First-principles data

t-HfO2(100), 10.8 Å thick layer
functional: DFT-PBE
calculated band gap: 3.84 eV
lab value: bulk HfO2 (amorphous): band gap = 5.7 eV (electron energy loss spectroscopy)

L12 CuPt3, neutral point defect Cu_Pt, 32 atoms per supercell
functional: DFT-PBE
mean outward shift of the defect site's first shell of neighbours: -0.024 Å
largest shift of a host atom: 0.024 Å

In3Al3P2Sb4 in P3m1
functional: PET-OMat-S (machine-learned potential)
shear modulus (Hill average): 24.59 GPa
Young's modulus (Hill average): 62.87 GPa
elastic constant C11: 81.11 GPa
elastic constant C12: 29.95 GPa
elastic constant C13: 26.61 GPa
elastic constant C33: 97.97 GPa

rock-salt YAs in Fm-3m, neutral Y interstitial, 32-atom cell
functional: DFT (LDA)
density of states within about 0.4 eV of the Fermi level: 0.214 states/eV per atom

triclinic In5AlSb6 in P1, point defect Si_In (site 1 of 5), 1 out of 10
functional: MACE-MPA-0 (machine-learned potential)
substitution energy: 1.04 eV

trigonal Nb8CN7 in P-3m1
functional: SevenNet-0 (machine-learned potential)
energy of formation: -0.95 eV per atom

orthorhombic W2MoSi6 in C222, point defect Re_Mo, 1 out of 4
functional: DFT-PBEsol
substitution energy: 1.26 eV

CsCl-type MgAu(110), 20.8 Å thick layer
functional: DFT (LDA)
work function: 4.36 eV

hexagonal MgCo6Si2Ge4 in P-6m2
functional: DFT-PBEsol
density of states within about 0.4 eV of the Fermi level: 0.523 states/eV per atom

CuAl2-type Zr2Fe
functional: DFT-r2SCAN
density of states within about 0.2 eV of the Fermi level: 0.838 states/eV per atom

hexagonal SrLaGe4 in P6/mmm
functional: DFT (LDA)
volume: 23.4 Å³ per atom

monoclinic FeCo2Pt3 in C2/m
functional: EAM (force field)
lowest optical phonon at the zone centre (negative if imaginary): 80.07 cm⁻¹

L21 MnNi2Ge
functional: MACE-MPA-0 (machine-learned potential)
volume: 12.3 Å³ per atom

orthorhombic CoPtAuCu(110) in Pmm2, 4.4 Å thick layer
functional: DFT-PBE
surface energy: 1.28 J/m²

perovskite KMgF3
functional: HSEsol
calculated band gap: 9.50 eV

YAl3O6 in R3, neutral Y vacancy, 40-atom cell
functional: DFT-PBEsol
mean outward shift of the defect site's first shell of neighbours: 0.059 Å
largest shift of a host atom: 0.183 Å

orthorhombic HfTiSi4 in F222, point defect Mo_Hf, 1 out of 6
functional: DFT-r2SCAN
remark: doubtful: it includes the strain energy of another functional's geometry
substitution energy: 0.00 eV

trigonal Zr2Pt3S2Se8 in P-3m1
functional: PBE+D3(BJ)
lattice constant a: 3.718 Å
lattice constant c: 26.91 Å

hexagonal NiMoP2(11-20) in P63/mmc, 6.6 Å thick layer
functional: DFT-r2SCAN
density of states within about 0.2 eV of the Fermi level: 0.498 states/eV per atom

diamond-cubic Ge in Fd-3m
functional: DFT-PBEsol
bulk modulus: 69 GPa
lab value: bulk modulus = 77.2 GPa (diamond, 298 K)

rock-salt PbSe in Fm-3m, (110) surface, 8.8 Å film
functional: DFT-HSE06
calculated smallest direct gap: 1.792 eV
lab value: bulk PbSe (rocksalt, Fm-3m): smallest direct gap = 0.29 eV (300 K, direct)

trigonal TiNbAlC in P-3m1
functional: PET-OMat-S (machine-learned potential)
energy of formation: -0.64 eV per atom

tetragonal Co2PtNiAl4(110) in P4/mmm, 6.0 Å thick layer
functional: DFT-PBEsol
work function: 4.94 eV

orthorhombic WTiO4 in Pmmm
functional: LDA (VWN)
density of states within about 0.4 eV of the Fermi level: 0.465 states/eV per atom